Computed values

## a-InGaZnO₄ obtained at a quenching rate of 270 K ps⁻¹, Zn atom (bonded to 4 O; 2.84 Å from the defect) at interstitial H (charge -1; as a hydroxyl; nearest metals In at 2.5 Å, In at 2.5 Å, In at 2.8 Å, Zn at 2.8 Å and In at 3.0 Å)
r2SCAN meta-GGA results
remark: not checked against measurements; a learned potential made the glass; metals trap two of the electrons, and in HSE06 such forms are almost never as stable as charge +1; without the cell's charged background, about 0.2 eV higher per unit of positive charge; with the core hole its sign may differ
initial-state Zn 1s core-level binding energy shift relative to the Zn average in the defect-free film: 0.20 eV
initial-state contribution to the Zn 1s binding energy shift, referenced to the same atom with no defect present: 0.20 eV

## gallium zinc oxide (amorphous, 1 Ga per 5 Zn), Zn atom (bonded to 4 O; 3.98 Å from the defect) at an O vacancy (charge 0; the missing O was bonded to 4 Zn; nearest metals Zn at 1.5 Å, Zn at 1.6 Å, Zn at 2.3 Å, Zn at 2.4 Å and Zn at 3.6 Å)
r2SCAN meta-GGA results
remark: not checked against measurements; a learned potential made the glass; with the core hole its sign may differ
initial-state Zn 1s core-level binding energy shift relative to the Zn average in the defect-free film: 0.23 eV
initial-state contribution to the Zn 1s binding energy shift, referenced to the same atom with no defect present: -0.01 eV